With r²SCAN, we obtain for CdSiP2 chalcopyrite a bulk modulus B of 83 GPa. Experiment gives it a bulk modulus of 97 GPa (chalcopyrite).
With r2SCAN+U, we obtain for orthorhombic VOCl2 (Imm2, no. 44) a density of 2.90 g/cm3 and a formation energy with respect to competing phases of -39 meV atom⁻¹. Experimentally, VOCl2 (Immm) has a density of 2.88 g/cm³ (293 K, pycnometry).
With HSE, we obtain for ScTaPd2Sn2 (I-42d) a computed direct band gap of 0.85 eV.
With HSE, we obtain for monoclinic NaAuSe2 (C2/m, no. 12) a density of 5.89 g/cm3 and a formation energy with respect to competing phases of 9 meV atom⁻¹.